Computed values

Calculations on SrNiPdGa in R3m, rhombohedral with DFT (r2SCAN) yield a mean Bader charge (Sr) of 1.37 e, a mean Bader charge (Ni) of -0.46 e, a mean Bader charge (Pd) of -0.94 e and a mean Bader charge (Ga) of 0.03 e.
Calculations on Y3Ni7Cu2 in R-3m, rhombohedral with DFT (r2SCAN) yield an elastic constant (C11) of 213 GPa, an elastic constant (C12) of 113 GPa, an elastic constant (C13) of 91.7 GPa, an elastic constant (C33) of 237 GPa, an elastic constant (C44) of 48.8 GPa and an elastic constant (C14) of 9.1 GPa.
Calculations on RbK2NpBr6 in P21/c, monoclinic with r2SCAN+U yield a quadrupole coupling size (K) of 1.60 MHz and a highest NQR line (K) of 0.888 MHz.
With DFT (r2SCAN), we obtain for Ti3ZnAl2 in Cmmm, orthorhombic a mean Bader charge (Ti) of 0.87 e, a mean Bader charge (Zn) of -1.25 e and a mean Bader charge (Al) of -0.68 e.